Calculated properties

[DFT-HSE06] α-alumina (space group R-3c), La–Y complex (La_Al–Y_Al), charge -1, spin 1/2, about C1 symmetry, nucleus: Y with 7 O at 2.08 to 3.04 Å, part of the defect and with the most spin (remark: hardly checked against measurements for such a metal; the orbital term is left out, and may be large; the isotropic part lacks core polarization): A_iso(⁸⁹Y) = -87.6 MHz, ⁸⁹Y uniaxial hyperfine constant (A∥ − a_iso)/2 = -7.45 MHz
[DFT-HSE06] wurtzite aluminum nitride (space group P63mc), Y–vacancy complex (Y_Al–Vac_N), charge 0, spin 1/2, about Cs symmetry, nucleus: Y with 4 N at 2.16 to 2.85 Å, part of the defect and with the most spin (remark: hardly checked against measurements for such a metal; the orbital term is left out, and may be large; the isotropic part lacks core polarization): A_iso(⁸⁹Y) = -6.24 MHz, ⁸⁹Y uniaxial hyperfine constant (A∥ − a_iso)/2 = -6.52 MHz
[DD-PBE0 on HSE06 geometries] cubic Y2O3 (space group Ia-3), Al on Y's site next to interstitial H, charge +2, spin 1/2, on the Y site with 6 O at a mean 2.28 Å, about C1 symmetry, nucleus: Y with 6 O at 2.23 to 2.37 Å, 2.25 Å from the atom with the most spin (remark: the isotropic part lacks core polarization): A_iso(⁸⁹Y) = 8.57 MHz, ⁸⁹Y uniaxial hyperfine constant (A∥ − a_iso)/2 = 0.18 MHz
[r2SCAN on HSE06 geometries] monoclinic HfO2 (space group P21/c), C on O's site next to Y on Hf's site, charge +2, spin 1/2, on the O site with 3 Hf at a mean 2.08 Å, about C1 symmetry, nucleus: Y with 6 O at 2.14 to 2.29 Å and 1 C at 2.66 Å, part of the defect, 2.66 Å from the atom with the most spin (remark: the isotropic part lacks core polarization): A_iso(⁸⁹Y) = 1.96 MHz, ⁸⁹Y uniaxial hyperfine constant (A∥ − a_iso)/2 = -0.25 MHz
[DD-PBE0 on HSE06 geometries] tetragonal zirconium silicate (space group I41/amd), F–Y complex (F_O–Y_Zr), charge +1, spin 1/2, about C1 symmetry, nucleus: Y with 7 O at 2.15 to 2.62 Å and 1 F at 2.34 Å, part of the defect, 2.62 Å from the atom with the most spin (remark: the isotropic part lacks core polarization): A_iso(⁸⁹Y) = 3.87 MHz, ⁸⁹Y uniaxial hyperfine constant (A∥ − a_iso)/2 = -1.08 MHz